Calculated properties

rev-vdW-DF2 predicts that CHCCHCH(O)CC adsorbed on Rh(100) has a smallest bond length between C of the adsorbate and Rh of the surface of 2.00 angstrom, a smallest bond length between O of the adsorbate and Rh of the surface of 2.09 angstrom, a d_max(C-C) within the adsorbate of 1.52 angstrom and a C–O bond length in the adsorbate of 1.46 angstrom.

ωB97M-V/SMD//B3LYP-D4 gives the aqueous oxidation of the Ge-Sn bond of GeF3-SnH3 (a cluster model of GeSn) by HO2⁻ (3 further explicit waters, etchant at 1 mol/L, multistep oxidation) (remark: this method missed its lab check) a ΔEel(separated reactants → reactant complex) of 5.4 kJ mol⁻¹, an electronic energy of adduct IM1 with respect to the separated reactants of -41.5 kJ mol⁻¹, an E_elec rel. to isolated reactants (2nd intermediate, adduct) of -87.7 kJ mol⁻¹, an electronic energy ΔE of the third TS (rupture of the Ge–O bond) measured from the isolated reactants of -82.5 kJ mol⁻¹, an electronic energy of the third intermediate (an adduct) with respect to the isolated reactants of -102.7 kJ mol⁻¹ and an electronic energy of the fourth transition state relative to the separated reactants (Sn-O forms, Ge-Sn breaks and Ge-O breaks) of -49.8 kJ/mol.

harmonic transition-state theory on RPBE//rev-vdW-DF2 gives N(CH₃)₂ ligand loss, Mo((CH₃)₃CN)2(N(CH₃)₂)2(ads) → Mo((CH₃)₃CN)2(N(CH₃)₂)(ads) + N(CH₃)₂(ads), on Mo(321) with 7.8 H atoms/nm² preadsorbed (lateral cell area: 1.67 nm²) (remark: the barrier may be far too high, as the path may not begin at the reactant's lowest pose; the saddle has no imaginary mode on a rigid slab; may be too fast, as any rise to the separated fragments isn't counted; the reactant is unbound in this method, so this means little) a log10 of the forward rate constant in s⁻¹ at 200 °C of 3.7, a log10 of the forward rate constant in s⁻¹ at 300 °C of 5.1 and a log10 of the forward rate constant in s⁻¹ at 400 °C of 6.0.

RPBE predicts that interfacial Zr at coincident Ru(0001)/3C-SiC(111) (Si-terminated) (interfacial solute density of one atom per 0.76 nm², 4:3 surface cells in coincidence at 30°, SiC side strained by 1.4% and 1.4%) (remark: the same calculation in r2SCAN missed its lab check; an idealized interface, with no sites tried inside the SiC; a lower, rearranged form on a fracture surface isn't counted; includes a transfer of charge that parted faces wouldn't have) has a Rice-Wang change in work of separation per solute atom, solute on the SiC fracture surface (negative if embrittling) of 1.52 eV.

DFT (r2SCAN) predicts that amorphous SiO₂ (densified) containing one interstitial La atom (charge state +1, ground-state site in each structural model, averaged over models) (remark: the glass is a bond-switching model) has a net spin moment of 0.0 μ_B.

B2GP-PLYP-D3(BJ)//ωB97X-D3(BJ) predicts that the gas-phase dissociative ionization e⁻ + NbHEt4 → NbEt4 + H⁺ + 2 e⁻ (remark: not checked against measurements) has a thermodynamic threshold energy at 0 K of 15.92 eV.

HSE06 ΔSCF on r2SCAN+rVV10 geometries predicts that an O atom (in CH4GaO; bonded to H and Ga, and to Ga of the surface; accepting an H bond from O) of the adsorbed product of the step O-GaMe2* + H2O → O-GaMe(OH)* + CH4 (earlier: GaMe3 binds at O-H and loses Me as CH4) on hydroxylated β-Ga2O3(010), with 5.8 terminal OH and 5.8 bridging OH per nm² (coverage 0.73 per nm²) (remark: not checked against measurements; the product may have lower forms) has an O 1s BE shift from O with 2 bonded H neighbors in H₂O vapor of -2.62 eV.

PBEsol ΔSCF on r2SCAN+rVV10 geometries gives an O atom (bonded to H and C; donating an H bond to O) of intact adsorbed acetylacetone (enol) on fluorinated wurtzite ZnO(10-10), with 11.9 F per nm² (coverage 0.75 per nm²) (remark: not checked against measurements; the surface is metastable, as it has a lower form; at best metastable, as a reacted form is lower; a bond of the surface opens) a ΔEB O 1s vs. gas-phase Hacac O bonded to H and C of 1.20 eV.

harmonic transition-state theory on r2SCAN+rVV10//rev-vdW-DF2 gives the reaction Co(acac)2* → Co(CH3C(O)CHC(CH2)O)(acac)* + H* on Co/Si-terminated CoSi(100) precovered with 14.1 Si per nm² (1.56 nm² cell, acac: acetylacetonate) (remark: the same calculation in rev-vdW-DF2 missed its lab check on clean surfaces' barriers; the surface itself rearranges; an adsorbed state may be short-lived; the slab's lower magnetic state isn't used; may be too fast, as any rise to the separated fragments isn't counted; may be bound too weakly, as this method favours another spin) a log10 of the forward rate constant in s⁻¹ at 200 °C of 1.2, a log10 of the forward rate constant in s⁻¹ at 300 °C of 3.1 and a log10 of the forward rate constant in s⁻¹ at 400 °C of 4.4.

DD-r2SCAN gives the Te–vacancy pair in Si (charge-state-specific ground-state geometry) (remark: the spin is unsure) a (+/0) donor level above the valence band of 0.46 eV, a pressure coefficient of the (+1/0) transition level relative to the valence band maximum of 3 meV/GPa and a linear pressure coefficient of E_CBM − ε(+1/0) of -20 meV/GPa.

PBEsol + Kubo-Greenwood gives amorphous-phase Ti₇₂C₁₈N₁₀ (simulated melt quench, clamped nuclei) (remark: the same calculation in r2SCAN missed its lab check on glasses; a learned potential made the glass) a residual resistivity ρ0 of 194 micro-ohm cm.

RPBE predicts that Al₃Ni (Pnma) (cementite-type structure, axes c < a < b, in tension along [100], other stresses relaxed) (remark: the same calculation in r2SCAN missed its lab check) has an ideal tensile strength (first maximum of the true stress) of 10.6 GPa.

hybrid DFT (HSE06) predicts that a substitutional Pb impurity at the Mg site in ordered Mg₀.₇₅Cd₀.₂₅Te (P4̄3m) (chemically ordered alloy) has a full width at half maximum of the emission band at 300 K for electron capture at charge +1 of 0.28 eV.

DFT (r2SCAN) predicts that an In atom (with a share of the trapped electrons; neighbours O at 2.07, 2.12, 2.27 and 2.43 Å; nearest metal Zn at 2.56 Å; 2.67 Å from the defect) at interstitial H (charge -1; as a hydroxyl; nearest metals Zn at 2.4 Å, Zn at 2.5 Å, In at 2.7 Å, In at 2.9 Å and In at 3.0 Å) in amorphous InGaZnO_x (In/Ga/Zn molar ratio 2/1/2) (remark: not checked against measurements; a learned potential made the glass; it may ionize in a larger cell; metals trap two of the electrons, and in HSE06 such forms are almost never as stable as charge +1; includes a lasting rearrangement of the glass; without the cell's charged background, about 0.2 eV higher per unit of positive charge; with the core hole its sign may differ) has an In 1s binding energy shift without final-state effects, relative to the In average in the defect-free film of -0.22 eV and an In 1s binding energy shift without final-state effects, relative to the same atom in the absence of the defect of 0.13 eV.

DLPNO-CCSD(T)/CBS//B3LYP-D4 plus ωB97M-V/SMD solvation gives the reaction in which water breaks the Si-H bond of aqueous SiH₂(OH)-H (3 additional explicit water molecules, pure water, associative mechanism) (remark: this method missed its lab check; in ωB97M-V/SMD it lies below a neighboring minimum, so is no barrier from that side) a G_rel of the 1st TS (Si–O formation with 2-fold H transfer, 25 °C, separated reactants as reference) of 107.9 kJ mol⁻¹.

r2SCAN-D4//ωB97X-D3(BJ) gives the homogeneous gas-phase protolytic reaction between Sc(OH)Br₂ and H₂O producing Sc(OH)₂Br and HBr (remark: the same calculation in ωB97M-V missed its lab check on transition metals' reaction enthalpies) an enthalpy of reaction at 298 K of 37.7 kJ mol⁻¹.

harmonic transition-state theory on rev-vdW-DF2 predicts that H₂O(ads) → OH(ads) + H(ads) on Ru(0001) with 1.3 nm⁻² of preadsorbed 2,4-dimethylpentadienyl (1.59 nm² cell, dmpd: 2,4-dimethylpentadienyl) (remark: this method missed its lab check on clean surfaces' barriers; any barrier to entering the layer is left out) has a base-10 logarithm of the reaction probability per incident gas molecule at 300 °C, if not blocked by the layer of -2.6.

r2SCAN+rVV10 predicts that a Cl atom (in Cl4Ta; bonded to Ta, and to Co of the surface; one of 2 alike) of the adsorbed product of the step TaCl5 → TaCl4* + Cl* on clean Co(0001) (adsorbed at an areal density of 1.19/nm²) (remark: the product may have lower forms) has a Cl-Ta bond distance of 2.38 angstrom, a distance from adsorbate Cl to the bonded surface Co atom of 2.54 angstrom and a z coordinate relative to the highest non-hydrogen atom of the slab without adsorbate of 2.6 angstrom.

DFT (r2SCAN) predicts that a substitutional La impurity at the Zr site in monoclinic O₂Zr (P2₁/c) (N↑ − N↓ equivalent to 1 μB at q = 0 and 0 μB at q = -1) (remark: the same atoms are lower as another defect; this method missed its lab check) has a (0/-) acceptor level above the valence band of 0.17 eV and a (0/-) acceptor level below the conduction band of 3.99 eV.

harmonic transition-state theory on optB88-vdW//rev-vdW-DF2 gives the reaction CH2NH2* → CH2* + NH2* on Al/Cu-terminated θ-CuAl2(101) (remark: the same calculation in rev-vdW-DF2 missed its lab check on barriers) a log10 of the forward rate constant in s⁻¹ at 200 °C of 1.2, a log10 of the forward rate constant in s⁻¹ at 300 °C of 3.5, a log10 of the forward rate constant in s⁻¹ at 400 °C of 5.1 and a log10 kb (s⁻¹ per site, unit coverages) at 300 °C of -1.4.

transition-state theory on r2SCAN+rVV10 predicts that an isolated Ir adatom on Fe(100) (remark: this method missed its lab check on barriers; the prefactor is assumed, and may be tenfold off) has an adatom-surface atom exchange rate per path at 25 °C of 3.6e-08 s⁻¹, an adatom-surface atom exchange rate per path at 100 °C of 0.00053 s⁻¹, an adatom-surface atom exchange rate per path at 250 °C of 32 s⁻¹ and an adatom-surface atom exchange rate per path at 400 °C of 15000 s⁻¹.

DD-r2SCAN predicts that a substitutional P impurity at the Si site in sinoite (N₂OSi₂) (N↑ − N↓ equivalent to 0 μB at q = -1 and 1 μB at q = -2) (remark: it has rearranged away from the named sites; one charge is never the lowest (negative U); such values missed their lab check) has a reorganisation energy λ for q = -1, starting at the q = -2 equilibrium geometry of 2.63 eV.

DD-PBE0 on HSE06 geometries gives a substitutional Hf impurity at the Y site in cubic O₃Y₂ (charge 0, spin 1/2, on the Y site with 6 O at a mean 2.28 Å, about C1 symmetry, nucleus: Hf with 6 O at 2.06 to 2.14 Å, part of the defect, 3.5 Å from the atom with the most spin) (remark: hardly checked against measurements for such a metal; the isotropic part lacks core polarization) a Hf-177 isotropic HFCC of 16.0 MHz and a ¹⁷⁷Hf anisotropic hyperfine parameter b (A∥ = a + 2b) of 0.23 MHz.

optB88-vdW//rev-vdW-DF2 gives the reaction of Pt(CH₂CHCH₂)₂ gas with 6 (CH₃)₂NNH₂ gas to form solid platinum, 6 CH₃NCH₂(g), 6 HCN(g) and 11 H₂(g) (remark: this method missed its lab check, putting depositions too far uphill) a ΔE_elec of reaction of 9.04 eV, a ΔrG at 200 °C, pi = 1 bar for every gas of -4.93 eV, a ΔrG at 300 °C, pi = 1 bar for every gas of -7.21 eV and a ΔrG at 400 °C, pi = 1 bar for every gas of -9.52 eV.